Calculated properties

[hybrid DFT (HSE06)] Ag2CoAlF7 [Imma], neutral F vacancy (next to 1 Al), 44-atom cell, from the pure elements (remark: doubtful: it includes the strain energy of another functional's geometry): defect formation energy = 4.26 eV
[hybrid DFT (HSE06)] rutile RuO2, Mo-on-Ru substitution, sublattice concentration 1/8: density of states within about 0.4 eV of the Fermi level = 0.256 states/eV per atom
[hybrid DFT (HSE06)] Mo1 S5 Te3 W3 [Pm, monoclinic], neutral missing Te atom (site 2 of 3), supercell size: 24 atoms, reference: pure elements (remark: doubtful: it includes the strain energy of another functional's geometry): defect formation energy = 2.19 eV
[DFT (r2SCAN)] Au5 Ca4 In1 (110) [P4/mmm, tetragonal], 10.1 Å thick layer: mean distance to the nearest neighbour = 2.983 Å, distance between the film's outermost nuclei = 7.956 Å, shortest distance between two atoms = 2.950 Å
[DFT (PBEsol)] In1 Ir2 Sc1 [Fm-3m, cubic], neutral Sc antisite on the In site, cell size N_atoms = 32 (remark: doubtful: the average over energy may be far from the value at the Fermi level itself, and can even change the other way): density of states within about 0.4 eV of the Fermi level = 0.288 states/eV per atom
[DFT (PBEsol)] Fe13Si2 [C2/m], (001) surface, 14.0 Å film: mean distance to the nearest neighbour = 2.387 Å, distance between the film's outermost nuclei = 12.75 Å, shortest distance between two atoms = 2.362 Å
[DFT (r2SCAN)] Ba3 O5 Si1 [I4/mcm, tetragonal], Ru-on-Si substitution, sublattice concentration 1/4: net spin moment of the cell = 2 μB
[hybrid DFT (HSE06)] Ca1 O2 Zn1 (001) [Pnma, orthorhombic], 16.0 Å thick layer: electron affinity = 3.82 eV
[hybrid DFT (HSE06)] Mo4 V1 W8 (0001) [R-3m, rhombohedral], 11.7 Å thick layer (remark: doubtful: it includes the strain energy of another functional's geometry): surface energy = 3.71 J/m2
[r2SCAN-L] In4 Sb1 Se3 (100) [I4/mmm, tetragonal], 11.8 Å thick layer (remark: doubtful: it includes the strain energy of another functional's geometry): surface energy = 0.24 J/m2
[hybrid DFT (HSE06)] C1 Mo2 Ta1 (11-20) [P63/mmc, hexagonal], 6.0 Å thick layer (remark: doubtful: it includes the strain energy of another functional's geometry): surface energy = 3.00 J/m2
[hybrid DFT (HSE06)] In3Se2S2 [Imma]: calculated band gap = 0.00 eV
[DFT (r2SCAN)] Pb5 Se4 Te1 [Immm, orthorhombic] (remark: doubtful): mean electron mass = 0.16 m_e
[DFT (PBEsol)] Pd3 Se1 (110) [Cmcm, orthorhombic], 9.1 Å thick layer: surface energy = 1.15 J/m2
[DFT (PBEsol)] Cd2 Hg1 S1 Se2 (100) [Cmc21, orthorhombic], 12.8 Å thick layer: ionization energy = 5.63 eV
[DFT (PBEsol)] Zn2GeO4 [I41/amd], Ga substituting for Ge, 1 in 4: substitution energy = 1.11 eV
[r2SCAN+rVV10] Cl4 O1 Ru1 Tl1 [C2/m, monoclinic], 2D form, 2 layers thick (remark: doubtful): work function = 6.87 eV
[DFT (PBEsol)] Ge4 Mn1 Ni3 Y2 [C222, orthorhombic], Pt-on-Ni substitution (4-fold site), sublattice concentration 1/9 (remark: not the ground state): density of states within about 0.4 eV of the Fermi level = 0.534 states/eV per atom, spin polarisation near the Fermi level = -1.74 %, net spin moment of the cell = 7.458 μB, largest spin moment on one atom = 2.660 μB
[DFT (r2SCAN)] Al2 In1 Rh8 Sc4 Tl1 [I4/mmm, tetragonal]: density = 9.116 g/cm³, mean distance to the nearest neighbour = 2.702 Å, lattice constant a = 6.279 Å, lattice constant c = 12.72 Å, mean distance from In to its 8 nearest neighbours = 2.763 Å, mean distance from Tl to its 8 nearest neighbours = 2.799 Å
[hybrid DFT (HSE06)] Al7 Au1 La2 [C222, orthorhombic], Tl-on-Al substitution (site 5 of 5), sublattice concentration 1/21: density of states within about 0.4 eV of the Fermi level = 0.281 states/eV per atom
[hybrid DFT (HSE06)] Nb3WMo2 [Imma], (001) surface, 20.3 Å film: work function = 4.65 eV
[DFT (r2SCAN)] In5Al3PSb7 [Pm]: lattice constant a = 7.752 Å, lattice constant b = 4.461 Å, lattice constant c = 14.85 Å
[DFT (PBEsol)] Y6ZnTe3S2 [C2/m], P substituting for S, 1 in 6: substitution energy = 0.72 eV
[DFT (PBEsol)] Ni5 Sc4 Sr1 (110) [P4/mmm, tetragonal], 6.8 Å thick layer: density of states within about 0.2 eV of the Fermi level = 0.651 states/eV per atom